Computed values

Within r²SCAN, Ac2Au3Al4Sn (P-4m2) is found to have a permittivity at 633 nm (ε1) of 0.32 and a permittivity at 633 nm (ε2) of 18.
LaCo2GeP (I4mm) was studied in r²SCAN, where its permittivity at 633 nm (ε1) equals 2.7 and its permittivity at 633 nm (ε2) equals 13.
LaIrBr (P-3m1) was studied in r²SCAN+rVV10, where its permittivity at 633 nm (ε1) equals 7.1 and its permittivity at 633 nm (ε2) equals 8.5.
Nb2Pd9Pt (P4/mmm) was studied in r²SCAN, where its permittivity at 633 nm (ε1) equals -3.7 and its permittivity at 633 nm (ε2) equals 37.
Within r²SCAN, Pt2Zn (Pnma) is found to have a permittivity at 633 nm (ε1) of -11 and a permittivity at 633 nm (ε2) of 27.
PdPt4Te8 (R-3m) was studied in r²SCAN+rVV10, where its permittivity at 633 nm (ε1) equals -3.6 and its permittivity at 633 nm (ε2) equals 20.
Within r²SCAN, Y2MnCoSi2 (P-4m2) is found to have a permittivity at 633 nm (ε1) of 2.6 and a permittivity at 633 nm (ε2) of 17.
Y2Al2Ge3 (C2/m) was studied in r²SCAN, where its permittivity at 633 nm (ε1) equals 8.7 and its permittivity at 633 nm (ε2) equals 20.
Y6ZnS4 (Cmcm) was studied in r²SCAN, where its permittivity at 633 nm (ε1) equals -6.6 and its permittivity at 633 nm (ε2) equals 10.
CaIrInSn (Amm2) was studied in r²SCAN, where its permittivity at 633 nm (ε1) equals -0.04 and its permittivity at 633 nm (ε2) equals 14.
Within r²SCAN, ZrCoSn (P-62m) is found to have a permittivity at 633 nm (ε1) of 14 and a permittivity at 633 nm (ε2) of 29.
Nb4Ni2In5 (P2/m) was studied in r²SCAN, where its permittivity at 633 nm (ε1) equals 4.2 and its permittivity at 633 nm (ε2) equals 24.
Within r²SCAN+rVV10, PdAsTe4 (P2/m) is found to have a permittivity at 633 nm (ε1) of -1.3 and a permittivity at 633 nm (ε2) of 25.
YbCuGe (P6_3/mmc) was studied in r²SCAN, where its permittivity at 633 nm (ε1) equals -11 and its permittivity at 633 nm (ε2) equals 17.
NiPt3Cu12 (P4/mmm) was studied in r²SCAN, where its permittivity at 633 nm (ε1) equals -11 and its permittivity at 633 nm (ε2) equals 18.
BiRhS2 (P3m1) was studied in r²SCAN+rVV10, where its permittivity at 633 nm (ε1) equals 2.6 and its permittivity at 633 nm (ε2) equals 16.
Zr4C2Se (R-3m) was studied in r²SCAN, where its permittivity at 633 nm (ε1) equals 0.62 and its permittivity at 633 nm (ε2) equals 14.
Within r²SCAN, TaPd5Pt2 (Pbam) is found to have a permittivity at 633 nm (ε1) of -8.0 and a permittivity at 633 nm (ε2) of 33.
Within r²SCAN, V5CrRu2 (I4/mmm) is found to have a permittivity at 633 nm (ε1) of 7.0 and a permittivity at 633 nm (ε2) of 32.
SrYZn2 (P4/mmm) was studied in r²SCAN, where its permittivity at 633 nm (ε1) equals -2.3 and its permittivity at 633 nm (ε2) equals 15.
ordered Hf0.5Zr0.5N (P6_3/mmc) was studied in r²SCAN, where its permittivity at 633 nm (ε1) equals -0.86 and its permittivity at 633 nm (ε2) equals 35.
Sc3NiIr (Pmmn) was studied in r²SCAN, where its permittivity at 633 nm (ε1) equals 2.0 and its permittivity at 633 nm (ε2) equals 19.
NiAl8 (I4/mmm) was studied in r²SCAN, where its permittivity at 633 nm (ε1) equals -29 and its permittivity at 633 nm (ε2) equals 28.
Within r²SCAN, HfZr2Pt (P4/mmm) is found to have a permittivity at 633 nm (ε1) of -9.9 and a permittivity at 633 nm (ε2) of 28.